Simulation summary

When an O vacancy with added 2 H near the interface of amorphous Al2O3 on amorphous SiO2 (1.7 Å into the amorphous SiO2 from interface 1) is calculated with r2SCAN (remark: one site in one model; one charge is only metastable; the same calculation in HSE06 missed its lab check), the transition level above valence band of amorphous Al2O3 (+2/+1) is 4.50 eV.